Calculated properties

TASK predicts that V_O–S complex near the a-SiO₂/a-InGaZnO₄ interface (at a depth of 3.3 Å in amorphous InGaZnO₄ from interface 1) (remark: one site in one model; shallow levels aren't counted; the passivant doesn't stay bonded at the defect; includes a wider rearrangement of the stack; a more oxidized form may be more stable) has a most stable defect charge state with the Fermi energy at the amorphous InGaZnO₄ valence-band edge of 6 e and a stable charge state at the CBM of amorphous InGaZnO₄ of 0.00 e.